Formula & System & Functional & Remark & Result \\
\hline
bilayer of GaSe-type GaInSe2 (Se-In-Ga-Se from the bottom) on SnSe2 sliding from AbC AccA to AbC BaaB stacking & stacking notation starts at the bottom, capitals mark anions, common in-plane lattice imposed on the layers & r2SCAN+rVV10 & not checked against measurements & a 3.844 Å; equibiaxial strain in the SnSe2 layer 0.74 %; biaxial strain of the GaSe-type GaInSe2 (Se-In-Ga-Se from the bottom) layer -0.74 %; magnitude of the electrostatic potential step across a lone GaSe-type GaInSe2 layer on this lattice 0.282 V; change in electrostatic potential difference across the slab (vacuum above minus vacuum below) -46.0 mV; magnitude of ΔP_2D/2 on switching (out-of-plane dipole per unit area) 0.204 pC/m \\
AbbA BccB → AbbA CaaC sliding of GaSe-type In2SSe (S-In-In-Se from the bottom) on GaSe-type In2SSe (Se-In-In-S from the bottom) & stacking written from the bottom layer up, anion sites capitalized & optB86b-vdW & not checked against measurements & lattice constant a (taken from the isolated layer and kept fixed) 3.945 Å; change in electrostatic potential difference across the slab (vacuum above minus vacuum below) -54.7 mV; magnitude of ΔP_2D/2 on switching (out-of-plane dipole per unit area) 0.242 pC/m; 2D elastic coefficient C11 for an individual layer 56.0 N/m; 2D elastic coefficient C12 for an individual layer 15.7 N/m \\
bilayer of GaSe-type GaInTe2 (Te-Ga-In-Te from the bottom) sliding from AbbA BccB to AbbA CaaC stacking & stacking written from the bottom layer up, anion sites capitalized & r2SCAN+rVV10 & - & lattice constant a (taken from the isolated layer and kept fixed) 4.176 Å \\
HfSSe/SnS2 heterobilayer (HfSSe on top, ordered Se-Hf-S from the bottom) under interlayer sliding from AbC AbC to AbC BcA stacking & stacking notation starts at the bottom, capitals mark anions, common in-plane lattice imposed on the layers & optB86b-vdW & not checked against measurements & a 3.669 Å; change in electrostatic potential difference across the slab (vacuum above minus vacuum below) 36.7 mV; magnitude of ΔP_2D/2 on switching (out-of-plane dipole per unit area) 0.162 pC/m \\
HfS2-supported PtSSe layer (Se-Pt-S bottom to top) under the AbC AcB → AbC BaC sliding transition & stacking notation starts at the bottom, capitals mark anions, common in-plane lattice imposed on the layers & rev-vdW-DF2 & not checked against measurements & a 3.622 Å; change in electrostatic potential difference across the slab (vacuum above minus vacuum below) -108.0 mV; magnitude of ΔP_2D/2 on switching (out-of-plane dipole per unit area) 0.478 pC/m \\
a 4-layer stack of GaSe in AbbA BccB CbbC AccA stacking & sites lettered from the bottom, anions in capitals & rev-vdW-DF2 & not checked against measurements & lattice constant a (taken from the isolated layer and kept fixed) 3.783 Å; potential step (top vacuum minus bottom vacuum) 0.0 mV; out-of-plane polarization P_2D (positive upward) 0.000 pC/m \\
AbA–BcB–AbA–CaC–AbA–BcB-stacked 6-layer WS2 slab & stacking written from the bottom layer up, anion sites capitalized & r2SCAN+rVV10 & - & lattice constant a (taken from the isolated layer and kept fixed) 3.173 Å; potential step (top vacuum minus bottom vacuum) -52.4 mV; out-of-plane polarization P_2D (positive upward) -0.464 pC/m \\
α-In2Se3-type Al2Se2Te monolayer ordered Se-Al-Se-Al-Te upward & relaxed from a polar start, tetrahedral metal below and octahedral metal above & r2SCAN+rVV10 & - & a 3.876 Å \\
bilayer of GaSe-type Ga2SSe (Se-Ga-Ga-S from the bottom) on GaSe-type Ga2SSe (S-Ga-Ga-Se from the bottom) sliding from AbbA BaaB to AbbA CbbC stacking & stacking written from the bottom layer up, anion sites capitalized & r2SCAN+rVV10 & not checked against measurements & lattice constant a (taken from the isolated layer and kept fixed) 3.664 Å; magnitude of the electrostatic potential step across a lone GaSe-type Ga2SSe layer on this lattice 0.216 V; interlayer binding energy (in AbbA BaaB stacking) 15.26 meV/Å²; ΔE_slide out of AbbA BaaB stacking 14.61 meV per unit cell; sliding barrier per area (out of AbbA BaaB stacking) 1.257 meV/Å²; sliding energy barrier out of the AbbA CbbC stacking 9.50 meV per unit cell \\
5-layer MoSe2 stack with AbA CaC AbA BcB CaC stacking & stacking written from the bottom layer up, anion sites capitalized & r2SCAN+rVV10 & - & lattice constant a (taken from the isolated layer and kept fixed) 3.302 Å; potential step (top vacuum minus bottom vacuum) -99.8 mV; out-of-plane polarization P_2D (positive upward) -0.884 pC/m \\
AbbA–CaaC–AbbA–BccB-stacked 4L GaS & stacking written from the bottom layer up, anion sites capitalized & rev-vdW-DF2 & not checked against measurements & lattice constant a (taken from the isolated layer and kept fixed) 3.600 Å; potential step (top vacuum minus bottom vacuum) -16.0 mV; out-of-plane polarization P_2D (positive upward) -0.142 pC/m \\
SnSe2-supported ZrSSe layer (Se-Zr-S bottom to top) under the AbC AcB → AbC BaC sliding transition & stacking notation starts at the bottom, capitals mark anions, common in-plane lattice imposed on the layers & optB86b-vdW & not checked against measurements & a 3.766 Å; change in electrostatic potential difference across the slab (vacuum above minus vacuum below) -145.6 mV; magnitude of ΔP_2D/2 on switching (out-of-plane dipole per unit area) 0.644 pC/m \\
a 6-layer stack of WSe2 in AbA BcB CaC AbA CaC BcB stacking & sites lettered from the bottom, anions in capitals & optB86b-vdW & not checked against measurements & lattice constant a (taken from the isolated layer and kept fixed) 3.297 Å; potential step (top vacuum minus bottom vacuum) -50.6 mV; out-of-plane polarization P_2D (positive upward) -0.448 pC/m \\
antiparallel bilayer of GaSe-type AlS sliding from AbbA BaaB to AbbA CbbC stacking & stacking written from the bottom layer up, anion sites capitalized & LDA & not checked against measurements & lattice constant a (taken from the isolated layer and kept fixed) 3.513 Å; ΔE_slide out of AbbA BaaB stacking 13.11 meV per unit cell; sliding barrier per area (out of AbbA BaaB stacking) 1.227 meV/Å²; sliding energy barrier out of the AbbA CbbC stacking 8.00 meV per unit cell; peak interlayer shear stress (out of AbbA BaaB stacking) 275 MPa \\
bilayer of BiTeCl (Te-Bi-Cl from the bottom) sliding from AbC AbC to AbC BcA stacking & stacking written from the bottom layer up, anion sites capitalized & optB86b-vdW & not checked against measurements & lattice constant a (taken from the isolated layer and kept fixed) 4.236 Å; change in electrostatic potential difference across the slab (vacuum above minus vacuum below) 50.5 mV; magnitude of ΔP_2D/2 on switching (out-of-plane dipole per unit area) 0.223 pC/m \\
an antiparallel bilayer of GaSe-type AlTe sliding from AbbA BaaB to AbbA CbbC stacking & sites lettered from the bottom, anions in capitals & r2SCAN+rVV10 & - & lattice constant a (taken from the isolated layer and kept fixed) 4.077 Å \\